Calculated properties

## amorphous In-Ga-Zn-O (In:Ga:Zn = 3:1:1), Ga atom (bonded to 4 O; 3.76 Å from the defect) at an O vacancy (charge +2; the missing O was bonded to 2 In and 2 Zn; nearest metals Zn at 2.2 Å, Zn at 2.7 Å, In at 2.9 Å, Ga at 3.1 Å and Ga at 3.1 Å)
r2SCAN results
remark: not checked against measurements; a learned potential made the glass; without the cell's charged background, about 0.2 eV higher per unit of positive charge; with the core hole its sign may differ
initial-state Ga 1s binding-energy shift (relative to its element's mean in the defect-free film): 0.24 eV
initial-state Ga 1s binding-energy shift (relative to the same atom without the defect): 0.15 eV